| compound | space group | case | method | remark | result |
|---|---|---|---|---|---|
| copper in place of indium plus added hydrogen close to where amorphous Al₂O₃ meets the (001) surface of bixbyite-phase In₂O₃ | - | 3.7 Å into the bixbyite In2O3 from interface 1 | HSE06 | one site in one model; not checked against measurements | binding energy (positive if bound) relative to interstitial H 7.3 Å into the bixbyite In2O3 (Fermi level at the VBM of bixbyite In2O3) 0.57 eV; binding energy (positive if bound) relative to interstitial H 7.3 Å into the bixbyite In2O3 (Fermi level at mid-gap of bixbyite In2O3) 0.88 eV; binding energy (positive if bound) relative to interstitial H 7.3 Å into the bixbyite In2O3 (Fermi level at the CBM of bixbyite In2O3) 0.98 eV |
| SiH2(NEt2)2 adsorbed on amorphous InGaZnO4 with 6.9 OH per nm² | - | coverage 0.43 per nm², intact | HSE06-D3//r²SCAN+rVV10 | not checked against measurements; one small patch, and a learned potential made the glass; the surface is metastable, as it has a lower form; at best metastable, as a reacted form is lower in r2SCAN+rVV10; a bond of the surface opens | adsorption energy (negative if bound) -1.66 eV |
| the gas-phase reaction WF6(PMe3) → WF6 + PMe3 | - | - | ωB97M-V//PBE0-D3(BJ) | this method missed its lab check | bond dissociation enthalpy at 298 K 60.7 kJ/mol; Gibbs energy of reaction at 298 K and 1 bar 16 kJ/mol; Gibbs energy of reaction at 500 K and 1 bar -16 kJ/mol; Gibbs energy of reaction at 700 K and 1 bar -47 kJ/mol |
| wurtzite GaN doped with 8.33% Y on the cation sites | - | (0001) film at +3% biaxial strain, one quasi-random Ga44Y4N48 cell | r²SCAN+rVV10 | - | volume per cation site 24.52 Å³; c/a ratio 1.535; mean internal parameter u 0.3883; mean in-plane stress (positive if tensile) 10.5 GPa |
| zinc-blende Si₀.₅Ge₀.₅ | - | Hg_{Si}, an ordered alloy, in its lowest form at each charge | DD-r²SCAN | not checked against measurements | transition level above valence band (-1/-2) 0.63 eV; pressure coefficient of the transition level's height above the valence band (-1/-2) 3 meV/GPa; pressure coefficient of the transition level's depth below the conduction band (-1/-2) -19 meV/GPa |
| TiCl₄ adsorbed on AlN(10-10) carrying a single NH₂ on every top-layer Al and a single H on every top-layer N | - | coverage 1.08 per nm², intact | r²SCAN+rVV10 | - | net Bader charge on the adsorbate -0.24 e; vacuum level shift on adsorption 2.01 eV |
| Ti(cyclo[CCHCHCHCHCH]) adsorbed on Al-terminated Al3Ti(110) | - | - | rev-vdW-DF2 | - | net Bader charge on the adsorbate -0.29 e; work function change on adsorption (one adsorbate per 1.4 nm²) -0.35 eV; highest harmonic wavenumber of the adsorbate 3115 cm-1 |
| the gas-phase dissociative ionization e⁻ + Mo(allyl) → Mo⁺ + allyl + 2 e⁻ | - | - | CCSD(T)//ωB97X-D3(BJ) | not checked against measurements; a large triples correction | thermochemical threshold energy at 0 K 8.91 eV |
| α-quartz SiO2 | P3221 | Cr on Si's site, charge +1, spin 1/2, about C2 symmetry, nucleus: Si with 4 O at 1.59 to 1.67 Å, 3.17 Å from the atom with the most spin, mean of 2 alike | HSE06 | the isotropic part lacks core polarization | isotropic ²⁹Si hyperfine coupling a -4.05 MHz; axial ²⁹Si hyperfine coupling b (A∥ = a + 2b) -0.77 MHz |
| Pt | Fm-3m | free-standing 1.13 nm thick (111) film, 5 atomic layers, 300 K, current along [1-21] | PBEsol + non-self-consistent spin-orbit coupling | not checked against measurements | ballistic conductance per width (Fermi level shifted by -0.2 eV) 22.8 G₀/nm; ballistic conductance per width (Fermi level shifted by -0.1 eV) 24.8 G₀/nm; ballistic conductance per width (Fermi level shifted by +0.1 eV) 19.4 G₀/nm; ballistic conductance per width (Fermi level shifted by +0.2 eV) 17.8 G₀/nm |
| non-crystalline TiO₂ with 4.1 surface OH groups per square nanometer | - | reaction O-H* + SiMe3(NMe2) → O-SiMe3* + HNMe2 (SiMe3(NMe2) = (dimethylamino)trimethylsilane), 1.46 nm² cell | HSE06-D3(BJ)//r²SCAN+rVV10 | r2SCAN+rVV10 missed its lab check on barriers; one patch of a glass that a learned potential made | activation barrier (from the adsorbed state) 0.36 eV; transition-state energy (relative to the separated reactants) -0.92 eV |
| LuOCl⁺ → LuCl⁺ + O (gas phase) | - | - | ωB97M-V//ωB97X-D3(BJ) | not checked against measurements | dissociation energy at 0 K 3.98 eV |
| amorphous In-Ga-Zn-O (In:Ga:Zn = 5:1:6) | - | O atom (neighbours Zn at 1.94 Å (which has 4 O), Zn at 2.10 Å (5 O), In at 2.13 Å (4 O), In at 2.18 Å (5 O); 2.85 Å from the defect) at interstitial H (charge -1; as H on metal; nearest metals In at 1.9 Å, Zn at 1.9 Å, Zn at 3.0 Å, In at 3.1 Å and In at 3.3 Å) | LAK on r²SCAN geometries | such values missed their lab check; a learned potential made the glass; usually not the lowest form at this charge | quadrupole coupling C_Q of ¹⁷O 2.25 MHz; field-gradient asymmetry η 0.13 |
| Gd-doped, O-deficient tetragonal Hf₀.₅Zr₀.₅O₂ (P42/nmc) with Gd on 6.25% of cation sites and compensating vacancies on 1.56% of O sites | - | clamped to the polar phase's (111) plane at -3% biaxial strain, in its own lowest orientation, one quasi-random Hf15Zr15Gd2O63 cell | LDA | the same calculation in r2SCAN+rVV10 missed its lab check; the tetragonal cell is distorted, and is tetragonal only on average | energy relative to the polar Pca21 film -47.5 meV per formula unit |
| Al | Fm-3m | in tension along [111], other stresses relaxed | r2SCAN | - | strain energy (at 1% tensile strain) 0.6 meV/atom; strain energy (at 2.5% tensile strain) 3.6 meV/atom; strain energy (at 5% tensile strain) 13.4 meV/atom; strain energy (at 7.5% tensile strain) 28.4 meV/atom; strain energy (at 10% tensile strain) 47.6 meV/atom; strain energy (at 12.5% tensile strain) 70.2 meV/atom |
| CCHCCH₂O(ads) → CCHCCHO(ads) + H(ads) on the Ru(10-11) surface | - | - | optB88-vdW//rev-vdW-DF2 | the same calculation in rev-vdW-DF2 missed its lab check | activation barrier from the adsorbed reactant 0.53 eV |